Simulation summary

Formula, Symmetry, System, Functional, Remark, Result, expt.
hydroxyl-terminated wurtzite ZnO(0001) with bridging OH at a surface density of 5.6 nm⁻², -, "surface O atom (bonded to H and 2 Zn; accepting an H bond from O; 0.2 Å above the adsorbate-free surface's top heavy atom) beside the adsorbed product of the step O-H* + SnMe(NMe2)3 → O-SnMe(NMe2)2* + HNMe2, surface coverage 0.92 nm⁻²", HSE06 ΔSCF on r2SCAN+rVV10 geometries, "its lab check passed, but had no case like this; the slab has an unscreened polarization field; the slab's own field lowers the top's lines by roughly 0.2 eV against the substrate's; the product may have lower forms", binding energy Eb of the oxygen 1s level with respect to the vacuum level of the surface without adsorbates (calibrated to one measured line) 534.48 eV; O 1s BE shift from the substrate signal 1.37 eV, -
PtSe₂/In₂Te₃ heterobilayer with polar α-In₂Se₃-type In₂Te₃, -, "√3×√3 polar layer rotated 30° and strained to the 2×2 PtSe₂ lattice, with its polarization and tetrahedrally coordinated side toward the overlayer", rev-vdW-DF2, not checked against measurements, valence band edge referenced to the upper vacuum level -4.903 eV; CBM vs. vacuum (top surface) -4.574 eV, -
gas-phase dissociative electron attachment e⁻ + Pt(CO)3(NMe3) → Pt(CO)3⁻ + NMe3, -, -, PBE0-D3(BJ)//ωB97X-D3(BJ), not checked against measurements, "Eth (thermochemical, 0 K) -1.01 eV", -
OH-terminated amorphous InGaZnO₄ (6.9 OH nm⁻²), -, "band of the O-H stretch of hydrogen-bonded OH bonded to In and Zr (one mode per cell) at the reacting site after the step O-ZrCl3* + H2O → O-ZrCl2(OH)* + HCl (earlier: ZrCl4 binds at O-H and loses Cl as HCl), computational cell 1.2 nm² in area", r2SCAN+rVV10, "not checked against measurements; one small patch, and a learned potential made the glass; other bonds also changed, which the equation doesn't show; the product may have lower forms", out-of-plane IR intensity per cell 290 km/mol, -
"bare Si(100), with buckled dimers (p(2×2))", -, "reaction AlMe2* → AlMe* + Me* (further dissociation; following AlMe3 → AlMe2* + Me*; the grafted Al is bonded to two Si of the surface), 1.18 nm² cell", transition-state theory on r2SCAN+rVV10, not checked against measurements, decadic logarithm of the unimolecular rate constant in s⁻¹ for barrier crossing at 100 °C 5.6; decadic logarithm of the unimolecular rate constant in s⁻¹ for barrier crossing at 200 °C 7.2; decadic logarithm of the unimolecular rate constant in s⁻¹ for barrier crossing at 300 °C 8.2; decadic logarithm of the unimolecular rate constant in s⁻¹ for barrier crossing at 400 °C 8.9, -
H₂PO₄⁻ attack on a Si(OSiH₃)₂(OH)-OH cluster representing SiO₂ with Si–O bond rupture in aqueous medium, -, "3 additional explicit H₂O, etchant at 1 mol L⁻¹, associative reaction path", LC-ωPBE-D3(BJ)/SMD//B3LYP-D4, this method missed its lab check, Gibbs free energy of the product complex relative to the separated reactants at 25 °C 4.1 kJ/mol, -
the aqueous cleavage of the Al-O bond of Al(OH)2(H2O)-OSi(OH)3 (a cluster model of a silicate of Al) by H2O2 (keeping its O-O bond), -, "3 further explicit waters, etchant at 1 mol/L, a path on which the metal first binds the new group", ωB97M-V/SMD//B3LYP-D4, "this method missed its lab check; the metal has fewer neighbors than in many solids, so may react far more easily than its film; the metal may hold too few waters; ωB97M-V's barriers on metals are below measured ones; forms with a further bridge, which can be much lower, were left out", "activation free energy at 25 °C (largest rise from the reactants or any earlier minimum) 47.7 kJ/mol; log₁₀(k_TST/s⁻¹) per bond (25 °C, [etchant] = 1 M) 4.4", -
beta-Ga₂O₃, #12, "Cd_Ga, direction-averaged, octahedral Ga position, defect charge -1, N_defect = 1 x 10^20 cm^-3, carrier scattering of phonons omitted", PBEsol (partly with r2SCAN force constants) + T-matrix and Boltzmann transport, the same calculation in r2SCAN missed its lab check on dopants that give free carriers; the defect's scattering is probably a little low, lattice contribution to thermal conductivity at room temperature including boundary scattering with Lb = 20 nm 5.10 W m⁻¹ K⁻¹; lattice contribution to thermal conductivity at room temperature including boundary scattering with Lb = 100 nm 7.81 W m⁻¹ K⁻¹; lattice contribution to thermal conductivity at room temperature including boundary scattering with Lb = 1000 nm 11.5 W m⁻¹ K⁻¹, -
monoclinic HfO2, P21/c, "Nb on Hf's site next to Sc on Hf's site, in its lowest form at each charge", DD-r2SCAN, not checked against measurements, "relaxation volume ΔV_rel of the 0 charge state -3.4 Å3; strain derivative of the formation energy in charge state 0 under tensile biaxial strain in the (001) plane 76 meV/%; strain coefficient of the formation energy for uniaxial stress along [100], tension positive, charge state q = 0 20 meV/%", -
"Sr-Si co-doped h-BN-like GaN (4.17% Sr, 4.17% Si of cation sites), constrained to be planar", -, "fully relaxed, single Ga₄₄Sr₂Si₂N₄₈ SQS", r2SCAN, not checked against measurements, lattice parameter a 3.333 Å; unit-cell dimension along the c axis 4.743 Å, -
clean β-Si₃N₄(0001) surface, -, "O atom (bonded to C; O-C 1.14 Å; one of 2 alike) of intact adsorbed dicobalt hexacarbonyl tert-butylacetylene, surface coverage 0.67 nm⁻²", r2SCAN ΔSCF on r2SCAN+rVV10 geometries, "not checked against measurements; the surface is metastable, as it has a lower form; partly dissociated, with a bond stretched by over 18%; at best metastable, as a reacted form is lower; a bond of the surface opens; less sure, as electrons probably drifted into a level that the hole pulls down", core-level O 1s binding-energy shift (relative to O bonded to C in gaseous CCTBA) -0.55 eV; final-state (screening) part of the O 1s shift (relative to O bonded to C in gaseous CCTBA) -1.14 eV, -
Ir, Fm-3m, "(430) surface, unreconstructed, vicinal to (110)", RPBE on rescaled PBEsol geometries, not checked against measurements, workfunction 4.77 eV, "Ir (fcc, Fm-3m): work function = 5.3 eV (polycrystal)"
2H-MoS2 (P63/mmc) with Sb on 6.25% of the S sites (2.3×10²¹ cm⁻³), -, "bulk layered crystal, periodic array of neutral dopants, at the undoped r2SCAN+rVV10 lattice, no spin-orbit coupling", LAK on r2SCAN+rVV10 geometries, not checked against measurements; its carriers are neither clearly free nor bound, "VBM energy of the doped crystal relative to the pristine VBM, after alignment at the host cores 0.198 eV; Bloch spectral weight of the VB edge 91 %; Sb contribution to the valence band maximum 5.5 %; valence band edge spin splitting (minority minus majority) 0.064 eV; CBM shift upon doping, with host-core alignment 0.010 eV; retained spectral weight at the conduction band minimum (CBM) 90 %", -
"Zr-substituted Zn₂SnO₄ (P₄₁₂₂) (3.12% Zn-site substitution, [Zr] = 7.7×10²⁰ cm⁻³)", -, "neutral dopant in a periodic supercell, site coordinated by 6 O, undoped r2SCAN lattice parameters, site symmetry 2, without SOC", r2SCAN, "not checked against measurements; another form is close in energy, and other methods may prefer it", "VBM energy of the doped crystal relative to the pristine VBM, after alignment at the host cores -0.016 eV; Bloch spectral weight of the VB edge 86 %; Zr contribution to the valence band maximum 0.0 %; CBM shift upon doping, with host-core alignment -0.045 eV; retained spectral weight at the conduction band minimum (CBM) 98 %; fraction of the conduction band edge state on zirconium 0.6 %", -
B-substituted Si dangling-bond center (two C and one N back-bond neighbors) near the interface of nitrided SiO₂ with the (112̄0) face of 4H-SiC, -, 0.7 Å into the 4H-SiC from interface 2, HSE06, one site in one model, "M_tot (spin) for charge state -1 1 μ_B; B–N bond length, the shortest bond of the B atom, in charge state -1 1.566 Å; intrinsic atomic orbital (IAO) partial charge of B in charge state -1 0.04 e; peak single-atom spin from Hirshfeld population analysis, on B, in the -1 charge state 0.28 μ_B", -
zinc-blende CdS, F-43m, Pt on Cd's site, DD-RSH-CAM, -, "E_ZPL (electron capture, initial charge +1) 1.57 eV; lattice reorganization energy λ (e⁻ capture, initial q = +1) 0.31 eV; average vibrational quantum for electron capture by a centre of charge +1 35 meV; classical barrier height Eb for radiationless electron capture at defect charge +1 1.28 eV; luminescence peak if a centre of charge +1 captures an electron radiatively 1.26 eV; PL band width W(300 K) for electron capture by the +1 state 0.32 eV", -